First-principles data

DD-PBE0 on HSE06 geometries run on rutile stannic oxide, Nb–Zn complex (Nb_Sn–Zn_Sn), charge 0, spin 1/2, about Cs symmetry, nucleus: Sn with 6 O at 2.04 to 2.09 Å, 4.82 Å from the atom with the most spin, mean of 2 alike (remark: the isotropic part lacks core polarization) finished: isotropic ¹¹⁹Sn hyperfine coupling constant A_iso = 12.9 MHz, anisotropic ¹¹⁹Sn hyperfine coupling constant b (A∥ = a + 2b) = -0.86 MHz